First-principles data

Task: estimate the PBEsol result for the band of the antisymmetric C-H stretch of CH3 bonded to N (mixed with the antisymmetric C-H stretch of CH3 bonded to C; the higher in wavenumber of 2 such; 2 modes per cell) at the reacting site before the step (O)2Hf(NEtMe)2* + H2O → (O)2Hf(NEtMe)(OH)* + HNEtMe (earlier: Hf(NEtMe)4 binds at O-H and loses NEtMe as HNEtMe, then the grafted group loses NEtMe as HNEtMe to another O-H) on amorphous SiO<sub>2</sub> surface model (OH coverage = 4.1 nm⁻²) (1.5 nm² cell) (remark: one small patch, and a learned potential made the glass).
Answer: mean internuclear distance r of the bonds taking part in the stretch 1.103 Å